Relaxed structures from a DFT study of S on Si's site near the interface of pseudomorphic Si0.75Ge0.25 on Si(001)

They can include metastable forms and reference structures, such as a clean host or a free molecule. Learned potentials proposed many of the starting structures, and made any amorphous part.

A periodic cell (Ge60SSi419, charge +1, net moment 1 μB), relaxed in HSE06:
480
Lattice="12.174 12.174 0 -12.174 12.174 0 0 0 32.9198" pbc="T T T"
Si -0.613 1.854 0.69
Ge -1.833 5.473 0.713
Si 1.828 6.683 0.706
Si -6.708 7.927 0.703
Si 5.467 7.926 0.703
Ge -3.056 9.135 0.711
Ge 9.118 9.134 0.71
Ge 0.628 10.308 0.688
Si -7.907 11.566 0.711
Si 4.267 11.566 0.714
Si -4.261 12.773 0.683
Si 7.911 12.772 0.683
Si -0.612 14.029 0.69
Si -9.139 15.204 0.708
Si 3.035 15.205 0.709
Si -5.497 16.461 0.685
Si 6.676 16.462 0.686
Ge -1.833 17.646 0.71
Si 1.827 18.857 0.707
Ge 0.627 22.48 0.688
Si -6.072 6.11 2.05
Si 6.103 6.109 2.05
Ge 0.009 0.023 2.085
Si -1.21 3.629 2.105
Si 2.401 4.848 2.057
Si -2.426 7.309 2.118
Si 1.228 8.477 2.106
Si -7.323 9.739 2.082
Si 4.853 9.738 2.084
Si -3.707 10.98 2.085
Si 8.466 10.978 2.084
Ge 0.01 12.2 2.085
Si -8.518 13.388 2.077
Si 3.655 13.389 2.08
Ge -4.867 14.617 2.08
Ge 7.305 14.616 2.079
Si -1.208 15.805 2.104
Si 2.401 17.022 2.059
Si -2.427 19.48 2.115
Si 1.227 20.65 2.107
Ge 4.244 5.496 3.434
Si -4.269 6.71 3.432
Ge 4.244 17.67 3.436
Si -4.267 18.883 3.433
Si -3.017 3.024 3.476
Si 0.598 4.274 3.457
Si -0.596 7.893 3.474
Si 3.036 9.136 3.464
Si -5.512 10.355 3.454
Si 6.665 10.352 3.459
Ge -1.872 11.57 3.496
Ge 10.299 11.565 3.495
Si -10.313 12.783 3.465
Si 1.86 12.786 3.469
Si -6.708 13.969 3.459
Si 5.465 13.969 3.46
Si -3.013 15.202 3.476
Si 0.598 16.449 3.46
Si -0.599 20.061 3.472
Si 3.036 21.309 3.463
Ge -3.649 4.876 4.848
Si 3.603 7.318 4.837
Si -4.891 8.518 4.779
Si 7.289 8.514 4.785
Si -1.205 9.708 4.825
Si -9.711 10.973 4.821
Si 2.464 10.975 4.822
Si -6.09 12.176 4.837
Si 6.084 12.175 4.838
Si 3.604 19.492 4.838
Si -1.21 21.873 4.821
Ge 1.203 2.432 4.867
Si -0.002 6.075 4.853
Si -2.459 13.419 4.896
Si 9.71 13.412 4.895
Ge 1.201 14.609 4.874
Ge -7.311 15.798 4.875
Ge 4.863 15.798 4.876
Ge -3.646 17.052 4.852
Si -0.002 18.249 4.858
Si -1.799 5.462 6.246
Si 1.815 6.682 6.221
Ge -6.701 7.882 6.202
Ge 5.474 7.881 6.201
Ge -3.053 9.082 6.189
Ge 0.616 10.371 6.221
Si -7.917 11.616 6.198
Si 4.257 11.617 6.2
Si -4.293 12.816 6.223
Si 7.877 12.807 6.229
Si 1.817 18.853 6.225
Ge -3.047 21.246 6.202
Ge 0.611 22.531 6.211
Si -0.65 1.821 6.267
Si 3.024 3.047 6.284
Si -0.652 14.003 6.28
Si 3.024 15.222 6.287
Si -5.472 16.424 6.262
Si 6.702 16.424 6.263
Si -1.798 17.636 6.256
Si -1.226 3.648 7.632
Si 2.419 4.876 7.619
Si -2.475 7.249 7.6
Si 1.197 8.496 7.578
Ge -7.298 9.786 7.598
Ge 4.875 9.783 7.596
Ge -3.638 10.975 7.612
Ge 8.527 10.961 7.622
Si -0.006 12.203 7.645
Si 12.156 12.186 7.627
Si -8.527 13.396 7.617
Si 3.652 13.398 7.62
Si -4.878 14.613 7.621
Si 7.298 14.611 7.62
Si 2.421 17.05 7.625
Si -6.101 18.223 7.623
Si 6.07 18.222 7.624
Si -2.459 19.417 7.623
Si 1.203 20.669 7.581
Si -1.231 15.828 7.652
Si 0.602 4.264 8.992
Si 4.254 5.441 8.983
Si -4.281 6.646 8.971
Ge -0.649 7.924 8.978
Ge 2.997 9.145 8.995
Si 6.695 10.339 9.017
Si -5.467 10.354 9
Si -1.802 11.576 9.026
Si 10.367 11.569 9.024
Si -10.359 12.783 8.965
Si 1.829 12.804 8.99
Si -6.704 14.026 8.978
Si 5.472 14.027 8.98
Si -3.069 15.207 9.014
Si 9.119 15.202 8.995
Si 0.607 16.439 9.004
Si 4.254 17.614 8.99
Si -4.281 18.815 8.979
Ge -0.624 20.087 9.004
Ge 3.001 21.315 9.002
Si 1.228 2.428 10.323
Si -3.699 4.841 10.35
Si -0.01 6.083 10.351
Ge 3.643 7.262 10.402
Ge -4.864 8.501 10.376
Ge 7.306 8.478 10.402
Si -1.229 9.76 10.411
Si -9.808 10.986 10.371
Si 2.369 10.984 10.373
Ge -6.061 12.201 10.377
Ge 6.114 12.199 10.378
Si -2.446 13.386 10.371
Si 9.724 13.382 10.364
Si 1.252 14.627 10.36
Si -7.324 15.817 10.377
Si 4.861 15.816 10.383
Si -3.71 17.028 10.379
Si 0.023 18.248 10.386
Ge 3.654 19.439 10.41
Si -1.227 21.933 10.412
Ge -0.591 1.792 11.741
Si 3.018 3.016 11.71
Ge -1.867 5.51 11.73
Si 1.763 6.69 11.745
Ge -0.582 13.965 11.747
Ge -1.856 17.679 11.742
Si -6.679 7.872 11.797
Si 5.459 7.866 11.824
Si -3.044 9.163 11.78
Si 9.133 9.161 11.788
Si 0.603 10.338 11.769
Ge -7.959 11.579 11.761
Ge 4.213 11.584 11.759
Si -4.224 12.799 11.787
Si 7.947 12.803 11.789
Si 3.041 15.227 11.762
Si -5.522 16.417 11.781
Si 6.68 16.431 11.753
Si 1.805 18.843 11.798
Si 0.602 22.513 11.771
Si 2.221 4.788 12.96
Si -2.486 7.339 13.139
Si 1.23 8.513 13.12
Si -8.58 13.42 13.141
Si -4.838 14.626 13.133
Si 7.305 14.625 13.125
Si -2.465 19.515 13.143
Si 1.241 20.698 13.125
Ge -1.254 3.65 13.167
Ge -7.298 9.715 13.185
Ge 4.888 9.729 13.19
Si -3.648 10.973 13.157
Si 8.533 10.976 13.156
Si 0.009 12.126 13.166
Si 3.603 13.412 13.152
Ge -1.21 15.829 13.18
Si 2.45 17.037 13.153
Si 6.094 18.237 13.16
Si -6.016 18.26 13.199
Si 0.006 24.306 13.161
Si 0.609 4.243 14.516
Si -4.275 6.713 14.53
Ge -0.627 7.948 14.51
Si 3.034 9.069 14.532
Si -1.822 11.553 14.52
Si 10.356 11.558 14.523
Si -10.35 12.742 14.518
Si 1.832 12.719 14.521
Ge -6.709 14.04 14.504
Ge 5.466 14.003 14.529
Si -3.07 15.246 14.547
Si 9.064 15.246 14.541
Si 0.658 16.419 14.529
Si 4.265 17.652 14.53
Ge -0.61 20.118 14.522
Si -5.45 10.381 14.552
Si 6.742 10.368 14.56
Si -4.228 18.89 14.575
Si 3.019 21.278 14.556
S 4.428 5.532 14.68
Ge 1.228 2.418 15.908
Si -3.665 4.897 15.908
Ge 0.018 6.07 15.917
Si -4.864 8.541 15.905
Si 7.341 8.548 15.921
Si -1.229 9.772 15.927
Si -9.739 10.942 15.903
Si 2.445 10.907 15.91
Si -6.097 12.184 15.93
Si 6.089 12.159 15.931
Ge -2.448 13.393 15.917
Ge 9.717 13.401 15.911
Ge 1.241 14.572 15.923
Si 4.875 15.858 15.926
Si -3.626 17.06 15.925
Ge 0.037 18.24 15.935
Si 3.664 19.47 15.909
Si -1.218 21.951 15.929
Si 3.719 7.328 15.975
Si -7.232 15.865 15.986
Si -0.615 1.834 17.317
Si 3.067 3.088 17.288
Si -1.846 5.467 17.295
Si 1.875 6.67 17.297
Si -6.687 7.925 17.267
Si 5.542 7.935 17.31
Si -3.044 9.133 17.28
Si 0.61 10.352 17.276
Si -7.922 11.562 17.27
Si 4.259 11.552 17.275
Si -4.291 12.774 17.308
Si 7.884 12.774 17.313
Si -0.608 13.998 17.321
Si 3.083 15.226 17.305
Si -5.42 16.472 17.323
Si 6.7 16.454 17.283
Si -1.822 17.642 17.313
Si 1.876 18.877 17.315
Si -3.021 21.316 17.298
Si 0.615 22.536 17.282
Si -6.082 6.103 18.643
Si -2.43 7.308 18.642
Si 1.246 8.528 18.629
Si -7.302 9.743 18.639
Si -8.495 13.405 18.627
Si 3.666 13.385 18.647
Si 7.3 14.621 18.648
Si 1.23 20.708 18.647
Si 0.006 0.004 18.655
Si -1.224 3.657 18.663
Si 2.452 4.872 18.684
Si 4.877 9.752 18.659
Si -3.657 10.949 18.654
Si 8.524 10.958 18.663
Si 0.008 12.168 18.658
Si -4.86 14.608 18.664
Si -1.211 15.823 18.672
Si 2.453 17.042 18.666
Si -6.065 18.279 18.68
Si -2.42 19.484 18.654
Si 0.606 4.265 20.018
Si 4.279 5.486 20.031
Si -4.256 6.703 20.007
Si -0.591 7.907 19.99
Si -9.122 9.142 20.009
Si 3.053 9.134 20.013
Si -5.481 10.345 20.011
Si 6.705 10.351 20.024
Si -1.824 11.559 20.008
Si 10.355 11.568 20.017
Si -10.334 12.804 19.995
Si 1.836 12.786 20.009
Si -6.689 14.006 20.016
Si 5.484 14.001 20.014
Si -3.035 15.215 20.027
Si 9.125 15.217 20.017
Si 0.62 16.44 20.019
Si 4.276 17.66 20.017
Si -4.237 18.883 20.031
Si -0.593 20.092 20.01
Si 1.223 2.439 21.371
Si -3.652 4.875 21.37
Si 0.006 6.094 21.372
Si 3.658 7.313 21.381
Si -4.867 8.523 21.372
Si 7.312 8.529 21.387
Si -1.206 9.732 21.359
Si -9.726 10.973 21.361
Si 2.442 10.962 21.372
Si -6.081 12.174 21.37
Si 6.095 12.18 21.377
Si -2.428 13.384 21.376
Si 9.742 13.393 21.375
Si 1.225 14.609 21.372
Si -7.295 15.827 21.382
Si 4.876 15.829 21.373
Si -3.643 17.045 21.381
Si 0.01 18.266 21.374
Si 3.658 19.487 21.371
Si -1.209 21.915 21.372
Si -0.604 1.829 22.731
Si 3.046 3.049 22.734
Si -1.823 5.482 22.728
Si 1.829 6.701 22.735
Si -6.692 7.915 22.733
Si 5.484 7.917 22.741
Si -3.035 9.128 22.725
Si 0.613 10.349 22.727
Si -7.907 11.572 22.731
Si 4.267 11.569 22.733
Si -4.256 12.78 22.733
Si 7.92 12.783 22.738
Si -0.602 14 22.732
Si 3.049 15.222 22.732
Si -5.469 16.436 22.74
Si 6.701 16.436 22.734
Si -1.815 17.655 22.736
Si 1.834 18.877 22.733
Si -3.033 21.31 22.739
Si 0.619 22.533 22.724
Si 0.004 0.004 24.091
Si -1.213 3.656 24.089
Si 2.437 4.874 24.093
Si -6.085 6.088 24.092
Si -2.432 7.305 24.09
Si 1.219 8.527 24.092
Si -7.3 9.743 24.089
Si 4.874 9.745 24.095
Si -3.645 10.953 24.089
Si 8.528 10.96 24.099
Si 0.004 12.174 24.091
Si -8.519 13.396 24.091
Si 3.656 13.395 24.091
Si -4.863 14.606 24.093
Si 7.31 14.611 24.093
Si -1.211 15.826 24.093
Si 2.438 17.048 24.091
Si -6.083 18.262 24.096
Si -2.428 19.48 24.095
Si 1.223 20.705 24.087
Si -9.126 9.136 25.449
Si -5.474 10.347 25.448
Si 1.829 12.786 25.45
Si -3.039 3.045 25.451
Si 0.61 4.265 25.452
Si 4.263 5.48 25.452
Si -4.257 6.695 25.45
Si -0.608 7.915 25.451
Si 3.046 9.135 25.451
Si 6.7 10.349 25.454
Si -1.823 11.567 25.452
Si 10.354 11.57 25.456
Si -10.346 12.788 25.451
Si -6.692 14.001 25.45
Si 5.482 14.001 25.45
Si -3.038 15.216 25.452
Si 0.613 16.438 25.452
Si 4.264 17.654 25.45
Si -4.255 18.87 25.453
Si -0.603 20.093 25.451
Si 1.219 2.44 26.811
Si -3.652 4.868 26.811
Si 0 6.09 26.812
Si 3.653 7.307 26.807
Si -4.866 8.521 26.808
Si 7.309 8.522 26.811
Si -1.216 9.741 26.811
Si -9.737 10.961 26.808
Si 2.437 10.961 26.81
Si -6.086 12.173 26.808
Si 6.087 12.175 26.811
Si -2.432 13.392 26.814
Si 9.742 13.395 26.816
Si 1.22 14.612 26.811
Si -7.303 15.826 26.809
Si 4.871 15.826 26.808
Si -3.652 17.04 26.811
Si 0.002 18.264 26.811
Si 3.653 19.481 26.805
Si -1.214 21.916 26.813
Si -0.605 1.832 28.174
Si 3.047 3.046 28.17
Si -1.828 5.476 28.171
Si 1.828 6.7 28.169
Si -6.694 7.911 28.163
Si 5.48 7.911 28.165
Si -3.043 9.133 28.171
Si 9.132 9.134 28.172
Si 0.612 10.35 28.168
Si -7.913 11.567 28.171
Si 4.26 11.568 28.172
Si -4.263 12.783 28.169
Si 7.911 12.784 28.171
Si -0.605 14.004 28.173
Si 3.047 15.22 28.17
Si -5.48 16.432 28.171
Si 6.694 16.432 28.171
Si -1.826 17.65 28.169
Si 1.829 18.874 28.168
Si 0.613 22.525 28.169
Si -1.218 3.655 29.538
Si 2.437 4.874 29.527
Si 6.078 6.084 29.526
Si -2.441 7.302 29.525
Si 1.221 8.526 29.529
Si -7.302 9.735 29.521
Si 4.872 9.735 29.521
Si -3.653 10.96 29.531
Si 8.521 10.96 29.532
Si -12.169 12.177 29.528
Si 0.006 12.176 29.528
Si -8.521 13.395 29.532
Si 3.652 13.396 29.533
Si -4.876 14.605 29.532
Si 7.298 14.606 29.533
Si -1.217 15.828 29.537
Si 2.437 17.048 29.526
Si 6.078 18.258 29.526
Si -2.44 19.475 29.524
Si 1.222 20.7 29.528
Si 0.616 4.265 30.891
Si 4.255 5.48 30.897
Si -4.273 6.697 30.881
Si -0.611 7.908 30.876
Si -9.12 9.125 30.887
Si 3.054 9.125 30.887
Si -5.484 10.35 30.886
Si 6.69 10.35 30.887
Si -1.823 11.574 30.884
Si 10.351 11.574 30.884
Si -10.346 12.784 30.892
Si 1.828 12.784 30.893
Si -6.7 14.001 30.9
Si 5.473 14.002 30.901
Si -3.05 15.213 30.889
Si 9.124 15.214 30.891
Si 0.617 16.439 30.889
Si 4.255 17.654 30.897
Si -4.272 18.87 30.881
Si -0.61 20.082 30.875
Si -3.682 4.866 32.235
Si 0.018 6.097 32.244
Si -4.902 8.515 32.239
Si 7.272 8.514 32.238
Si -1.222 9.735 32.217
Si -9.701 10.96 32.236
Si 2.474 10.96 32.238
Si -3.682 17.039 32.233
Si 0.018 18.271 32.242
Si -1.223 21.908 32.216
Si 1.218 2.437 32.252
Si 3.648 7.304 32.264
Si -6.09 12.171 32.256
Si 6.083 12.171 32.256
Si -2.432 13.393 32.256
Si 9.74 13.392 32.257
Si 1.219 14.612 32.252
Si -7.32 15.827 32.261
Si 4.853 15.828 32.261
Si 3.647 19.478 32.264

A periodic cell (Ge60SSi419), relaxed in HSE06:
480
Lattice="12.174 12.174 0 -12.174 12.174 0 0 0 32.9198" pbc="T T T"
Si -0.611 1.855 0.69
Ge -1.831 5.475 0.712
Si 1.83 6.683 0.707
Si -6.706 7.926 0.704
Si 5.469 7.926 0.704
Ge -3.054 9.135 0.712
Ge 9.12 9.135 0.712
Ge 0.63 10.307 0.688
Si -7.905 11.565 0.713
Si 4.271 11.565 0.713
Si -4.26 12.773 0.684
Si 7.914 12.773 0.685
Si -0.61 14.029 0.69
Si -9.137 15.205 0.709
Si 3.037 15.205 0.709
Si -5.495 16.462 0.686
Si 6.679 16.462 0.686
Ge -1.831 17.647 0.712
Si 1.83 18.857 0.706
Ge 0.63 22.481 0.689
Ge 0.013 0.025 2.086
Si -1.205 3.633 2.104
Si 2.405 4.849 2.058
Si -6.068 6.11 2.052
Si 6.106 6.11 2.051
Si -2.422 7.309 2.119
Si 1.231 8.477 2.107
Si -7.319 9.738 2.084
Si 4.857 9.739 2.085
Si -3.704 10.979 2.085
Si 8.47 10.979 2.086
Ge 0.013 12.199 2.085
Si -8.515 13.388 2.078
Si 3.661 13.389 2.077
Ge -4.864 14.617 2.08
Ge 7.31 14.618 2.08
Si -1.205 15.806 2.104
Si 2.405 17.023 2.058
Si -2.423 19.482 2.118
Si 1.231 20.65 2.107
Ge 4.248 5.496 3.436
Si -4.263 6.71 3.435
Ge 4.248 17.67 3.437
Si -4.263 18.884 3.435
Si -3.01 3.029 3.476
Si 0.603 4.275 3.459
Si -0.592 7.893 3.476
Si -9.135 9.135 3.465
Si 3.04 9.136 3.464
Si -5.506 10.352 3.458
Si 6.669 10.353 3.461
Ge -1.869 11.568 3.495
Ge 10.304 11.568 3.498
Si -10.309 12.783 3.467
Si 1.867 12.784 3.464
Si -6.705 13.968 3.459
Si 5.469 13.97 3.461
Si -3.01 15.202 3.477
Si 0.603 16.448 3.459
Si -0.593 20.064 3.474
Si 3.61 7.319 4.839
Si -4.881 8.516 4.786
Si 7.295 8.515 4.788
Si -1.2 9.708 4.826
Si -9.707 10.973 4.823
Si 2.468 10.975 4.822
Si -6.086 12.175 4.837
Si 6.089 12.177 4.839
Si 3.609 19.492 4.84
Si -1.201 21.879 4.826
Ge 1.209 2.434 4.87
Ge -3.641 4.878 4.854
Si 0.005 6.076 4.857
Si -2.453 13.418 4.895
Si 9.72 13.42 4.895
Ge 1.211 14.607 4.868
Ge -7.305 15.798 4.876
Ge 4.869 15.799 4.878
Ge -3.641 17.052 4.854
Si 0.004 18.25 4.857
Si 1.823 6.681 6.224
Ge -6.694 7.882 6.205
Ge 5.479 7.882 6.204
Ge -3.04 9.078 6.2
Ge 0.62 10.369 6.222
Si -7.913 11.615 6.199
Si 4.261 11.618 6.2
Si -4.287 12.813 6.222
Si 7.887 12.816 6.224
Si 1.822 18.854 6.226
Ge -3.04 21.25 6.203
Ge 0.618 22.538 6.221
Si -0.641 1.825 6.274
Si 3.03 3.048 6.286
Si -1.79 5.463 6.254
Si -0.638 13.998 6.271
Si 3.029 15.222 6.288
Si -5.467 16.424 6.264
Si 6.708 16.425 6.266
Si -1.79 17.636 6.254
Si -0.003 0.023 7.642
Si -1.215 3.65 7.643
Si 2.43 4.877 7.624
Si -2.454 7.246 7.618
Si 1.206 8.497 7.579
Ge -7.293 9.785 7.6
Ge 4.882 9.788 7.596
Ge -3.633 10.975 7.613
Ge 8.541 10.976 7.614
Si 0 12.202 7.645
Si -8.519 13.396 7.618
Si 3.657 13.398 7.622
Si -4.869 14.611 7.618
Si 7.304 14.613 7.624
Si -1.213 15.822 7.638
Si 2.428 17.051 7.626
Si -6.095 18.223 7.625
Si 6.08 18.224 7.627
Si -2.454 19.418 7.622
Si 1.207 20.67 7.583
Si 0.617 4.266 9.004
Si 4.261 5.441 8.991
Si -4.27 6.646 8.976
Ge -0.621 7.914 9.002
Ge 3.004 9.145 8.995
Si -5.462 10.353 9.002
Si 6.711 10.355 9.001
Si -1.796 11.574 9.026
Si 10.376 11.574 9.029
Si -10.343 12.799 8.984
Si 1.834 12.804 8.992
Si -6.696 14.025 8.974
Si 5.477 14.028 8.984
Si -3.046 15.2 8.992
Si 9.126 15.203 9
Si 0.613 16.439 9.004
Si 4.261 17.616 8.991
Si -4.273 18.817 8.977
Ge -0.621 20.087 9.007
Ge 3.004 21.316 9.002
Si 1.252 2.45 10.354
Si -3.687 4.842 10.357
Si 0.028 6.073 10.387
Ge 3.657 7.271 10.406
Ge -4.859 8.501 10.379
Ge 7.314 8.498 10.379
Si -1.222 9.76 10.414
Si -9.803 10.986 10.374
Si 2.375 10.984 10.375
Ge -6.057 12.201 10.377
Ge 6.119 12.2 10.381
Si -2.441 13.386 10.367
Si 9.733 13.386 10.372
Si 1.255 14.627 10.361
Si -7.306 15.811 10.378
Si 4.867 15.818 10.385
Si -3.687 17.013 10.352
Si 0.024 18.247 10.389
Ge 3.658 19.44 10.412
Si -1.224 21.934 10.417
Ge -0.579 1.798 11.75
Ge -1.853 5.51 11.74
Ge -0.582 13.967 11.748
Si -9.125 15.215 11.747
Si -5.483 16.414 11.745
Ge -1.86 17.68 11.74
Si 1.809 6.682 11.788
Si -6.675 7.871 11.799
Si 5.491 7.873 11.797
Si -3.037 9.162 11.783
Si 9.132 9.159 11.786
Si 0.608 10.339 11.771
Ge -7.955 11.576 11.761
Ge 4.22 11.576 11.765
Si -4.22 12.801 11.787
Si 7.954 12.803 11.793
Si 3.045 15.227 11.763
Si 6.688 16.431 11.756
Si 1.807 18.843 11.798
Si 0.606 22.514 11.773
Si 2.354 4.825 13.073
Si -2.479 7.339 13.145
Si 1.24 8.522 13.126
Si -8.569 13.413 13.145
Si -4.846 14.627 13.125
Si 7.32 14.629 13.13
Si -5.983 18.251 13.094
Si -2.485 19.509 13.145
Si 1.24 20.697 13.127
Ge -1.218 3.66 13.181
Ge -7.295 9.713 13.187
Ge 4.882 9.709 13.188
Si -3.644 10.973 13.155
Si 8.53 10.971 13.159
Si 0.011 12.129 13.165
Si 3.608 13.412 13.152
Ge -1.216 15.831 13.18
Si 2.449 17.036 13.154
Si 6.095 18.235 13.163
Si 0.009 24.306 13.166
Si 0.647 4.256 14.536
Si -4.271 6.709 14.533
Ge -0.62 7.945 14.514
Si -1.821 11.554 14.518
Si 10.353 11.556 14.524
Si -10.348 12.744 14.521
Si 1.83 12.733 14.522
Ge -6.706 14.029 14.511
Ge 5.474 14.003 14.529
Si -3.08 15.248 14.542
Si 9.086 15.25 14.544
Si 0.651 16.426 14.528
Si 4.264 17.651 14.531
Si -4.265 18.875 14.546
Ge -0.62 20.12 14.514
S 4.27 5.478 14.556
Si 3.027 9.079 14.551
Si -5.445 10.372 14.552
Si 6.734 10.356 14.558
Si 3.018 21.278 14.555
Ge 1.223 2.413 15.923
Si -3.666 4.894 15.912
Ge 0.015 6.07 15.937
Si -4.864 8.533 15.905
Si 7.32 8.525 15.913
Si -1.231 9.772 15.927
Si -9.744 10.941 15.904
Si 2.438 10.918 15.905
Si -6.098 12.174 15.924
Si 6.085 12.151 15.927
Ge -2.455 13.395 15.912
Ge 9.713 13.396 15.914
Ge 1.234 14.582 15.922
Si 4.872 15.855 15.925
Si -3.653 17.064 15.915
Ge 0.023 18.245 15.932
Si 3.658 19.468 15.909
Si -1.228 21.946 15.929
Si 3.643 7.349 16.003
Si -7.285 15.829 15.978
Si -0.623 1.828 17.322
Si 3.058 3.07 17.304
Si -1.855 5.468 17.301
Si 1.849 6.691 17.328
Si -6.692 7.923 17.267
Si 5.504 7.918 17.284
Si -3.048 9.134 17.28
Si 9.133 9.132 17.287
Si 0.607 10.352 17.276
Si 4.253 11.548 17.272
Si -7.926 11.564 17.27
Si -4.299 12.777 17.304
Si 7.877 12.769 17.31
Si -0.616 14.001 17.318
Si 3.079 15.224 17.304
Si -5.466 16.472 17.287
Si 6.696 16.451 17.282
Si -1.843 17.64 17.302
Si 1.866 18.876 17.312
Si 0.606 22.533 17.28
Si -6.088 6.101 18.643
Si -2.439 7.31 18.647
Si 1.219 8.533 18.648
Si -7.308 9.743 18.637
Si 4.869 9.737 18.643
Si -8.511 13.396 18.637
Si 3.663 13.381 18.643
Si -4.882 14.622 18.642
Si 7.295 14.617 18.646
Si -2.433 19.48 18.648
Si 1.223 20.707 18.645
Si -1.229 3.656 18.666
Si 2.436 4.87 18.679
Si 6.096 6.103 18.659
Si 8.514 10.949 18.658
Si -3.663 10.953 18.651
Si 0.001 12.169 18.654
Si 12.172 12.173 18.658
Si -1.224 15.826 18.666
Si 2.445 17.041 18.663
Si 0.6 4.265 20.023
Si 4.269 5.484 20.021
Si -4.264 6.704 20.008
Si -0.612 7.916 20.008
Si -9.129 9.14 20.008
Si 3.046 9.133 20.007
Si -5.486 10.346 20.009
Si 6.692 10.347 20.018
Si -1.831 11.562 20.008
Si 10.344 11.562 20.013
Si -10.345 12.792 20.005
Si 1.83 12.784 20.006
Si -6.697 14.007 20.009
Si 5.479 13.999 20.013
Si -3.052 15.217 20.015
Si 9.119 15.215 20.017
Si 0.609 16.438 20.013
Si 4.269 17.658 20.015
Si -4.254 18.879 20.02
Si -0.603 20.089 20.005
Si 1.215 2.437 21.373
Si -3.658 4.874 21.369
Si -0.004 6.095 21.375
Si 3.651 7.31 21.374
Si -4.875 8.525 21.372
Si 7.303 8.525 21.38
Si -1.223 9.739 21.371
Si -9.736 10.966 21.368
Si 2.438 10.959 21.368
Si -6.087 12.178 21.367
Si 6.09 12.176 21.375
Si -2.438 13.389 21.369
Si 9.735 13.389 21.373
Si 1.218 14.609 21.368
Si -7.303 15.829 21.376
Si 4.871 15.827 21.371
Si -3.653 17.046 21.374
Si 0.002 18.265 21.37
Si 3.652 19.485 21.369
Si -1.217 21.911 21.37
Si -0.612 1.826 22.73
Si 3.041 3.049 22.731
Si -1.831 5.481 22.729
Si 1.824 6.7 22.732
Si -6.698 7.916 22.732
Si 5.477 7.914 22.735
Si -3.048 9.133 22.732
Si 9.132 9.132 22.734
Si 0.608 10.35 22.726
Si -7.913 11.572 22.729
Si 4.262 11.568 22.73
Si -4.262 12.781 22.73
Si 7.914 12.782 22.736
Si -0.61 14 22.727
Si 3.042 15.221 22.729
Si -5.477 16.436 22.735
Si 6.695 16.435 22.733
Si -1.824 17.654 22.729
Si 1.827 18.875 22.73
Si 0.609 22.526 22.727
Si -0.002 0.002 24.09
Si -1.22 3.654 24.089
Si 2.432 4.874 24.091
Si -6.089 6.088 24.09
Si 6.086 6.088 24.093
Si -2.438 7.305 24.09
Si 1.215 8.527 24.09
Si -7.305 9.744 24.089
Si 4.869 9.742 24.091
Si -3.654 10.958 24.093
Si 8.523 10.957 24.095
Si -0.001 12.175 24.088
Si -8.523 13.396 24.089
Si 3.651 13.395 24.088
Si -4.869 14.607 24.09
Si 7.306 14.609 24.092
Si -1.217 15.826 24.088
Si 2.433 17.047 24.088
Si -2.434 19.478 24.091
Si 1.216 20.701 24.089
Si 0.606 4.264 25.45
Si 4.259 5.479 25.45
Si -0.611 7.915 25.449
Si -9.132 9.136 25.448
Si 3.042 9.135 25.448
Si -10.35 12.787 25.449
Si 1.825 12.786 25.448
Si -6.697 14.001 25.449
Si 5.477 14 25.448
Si -3.043 15.216 25.449
Si 0.608 16.438 25.449
Si 4.259 17.653 25.448
Si -3.044 3.044 25.452
Si -4.262 6.695 25.451
Si -5.481 10.349 25.451
Si 6.695 10.348 25.451
Si -1.826 11.568 25.451
Si 10.348 11.568 25.454
Si -4.26 18.868 25.451
Si -0.609 20.089 25.451
Si 1.216 2.439 26.81
Si -3.655 4.868 26.811
Si -0.003 6.089 26.811
Si 3.65 7.307 26.805
Si -4.87 8.522 26.808
Si 7.306 8.521 26.809
Si -1.218 9.741 26.81
Si -9.74 10.961 26.808
Si 2.434 10.961 26.808
Si -6.091 12.175 26.81
Si 6.084 12.174 26.809
Si -2.435 13.393 26.813
Si 9.739 13.394 26.815
Si 1.217 14.612 26.809
Si -7.306 15.826 26.808
Si 4.869 15.826 26.807
Si -3.655 17.04 26.81
Si -0.002 18.262 26.811
Si 3.65 19.481 26.804
Si -1.217 21.914 26.812
Si -0.608 1.831 28.173
Si 3.044 3.046 28.169
Si -1.83 5.476 28.17
Si 1.826 6.7 28.167
Si -6.697 7.911 28.163
Si 5.478 7.91 28.163
Si -3.045 9.133 28.17
Si 9.13 9.133 28.171
Si 0.61 10.35 28.167
Si -7.916 11.568 28.171
Si 4.258 11.568 28.171
Si -4.265 12.783 28.169
Si 7.909 12.783 28.17
Si -0.607 14.005 28.172
Si 3.045 15.22 28.169
Si -5.482 16.432 28.17
Si 6.691 16.432 28.17
Si -1.829 17.648 28.169
Si 1.827 18.873 28.167
Si 0.611 22.524 28.168
Si 0.005 0.003 29.527
Si -1.219 3.655 29.537
Si 2.436 4.874 29.526
Si 6.078 6.084 29.526
Si -2.441 7.302 29.524
Si 1.221 8.526 29.527
Si -7.303 9.736 29.521
Si 4.872 9.735 29.52
Si -3.654 10.96 29.531
Si 8.52 10.96 29.531
Si 0.005 12.176 29.527
Si -8.523 13.396 29.532
Si 3.652 13.396 29.532
Si -4.876 14.605 29.532
Si 7.298 14.606 29.532
Si -1.218 15.828 29.537
Si 2.437 17.048 29.526
Si 6.078 18.258 29.526
Si -2.441 19.475 29.524
Si 1.221 20.699 29.528
Si 0.616 4.265 30.89
Si 4.255 5.48 30.897
Si -4.273 6.697 30.881
Si -0.611 7.909 30.875
Si -9.12 9.125 30.887
Si 3.054 9.125 30.887
Si -5.484 10.35 30.886
Si 6.691 10.349 30.886
Si -1.823 11.574 30.883
Si 10.351 11.574 30.884
Si -10.347 12.784 30.893
Si 1.828 12.784 30.892
Si -6.701 14.001 30.901
Si 5.474 14.001 30.901
Si -3.05 15.213 30.89
Si 9.123 15.213 30.891
Si 0.616 16.439 30.889
Si 4.255 17.654 30.896
Si -4.273 18.87 30.881
Si -0.611 20.082 30.875
Si -3.681 4.867 32.235
Si 0.019 6.099 32.242
Si -4.901 8.515 32.239
Si 7.274 8.515 32.239
Si -1.221 9.735 32.217
Si -9.7 10.96 32.237
Si 2.475 10.96 32.237
Si -3.681 17.04 32.234
Si 0.019 18.271 32.242
Si -1.221 21.909 32.217
Si 1.219 2.438 32.252
Si 3.649 7.304 32.264
Si -6.089 12.171 32.256
Si 6.086 12.171 32.256
Si -2.432 13.392 32.256
Si 9.742 13.392 32.257
Si 1.22 14.612 32.252
Si -7.319 15.828 32.262
Si 4.855 15.828 32.261
Si 3.649 19.478 32.264
